{"compound": "two-step (AB) thermal ALD of Rh on single-crystal Rh(111), A = RhF6, B = HCHO", "system": "doses: 10 Pa for 2 s then 100 Pa for 10 s, with 5 s purges", "method": "a mean-field microkinetic model on optB88-vdW//rev-vdW-DF2 (worse than guessing on published processes)", "remark": "this model missed its lab check; saturation is unsure, as dense layers rebuild the surface; no growth of Rh, with solid RhF3 favoured; that may be false, as this functional puts deposition too far uphill", "net per-cycle Rh growth at 100 °C [atoms/nm²]": 0.00}
{"compound": "thermal atomic layer deposition of RhSi from RhH(PF3)4 and then SiH3N(CH3)2 on the silicon-terminated RhSi(011) surface (MnP structure, b < a < c)", "system": "doses: 10 Pa for 2 s then 100 Pa for 10 s, with 5 s purges", "method": "a mean-field microkinetic model on optB88-vdW//rev-vdW-DF2 (worse than guessing on published processes)", "remark": "this model missed its lab check; growth from the precursor alone may be false; saturation is unsure, as dense layers rebuild the surface; no growth of RhSi, with solid C favoured; that may be false, as this functional puts deposition too far uphill; not yet steady", "net per-cycle Rh growth at 200 °C [atoms/nm²]": 0.011, "net per-cycle Si growth at 200 °C [atoms/nm²]": 0.015}